Simulation summary

orthorhombic NiAlCrO₄ (#74)
functional: r²SCAN+U
heat of formation: -2.39 eV atom⁻¹